Calculated properties

* near-interface oxygen vacancy in a-HfO2/a-InGa3Zn2O8, within a-HfO2, 4.2 Å beyond interface 2, first shell of 3 Hf: TASK (remark: one site in one model; shallow levels aren't counted; a lower structure may be missing) stable charge state across the a-InGa3Zn2O8 band gap 2 e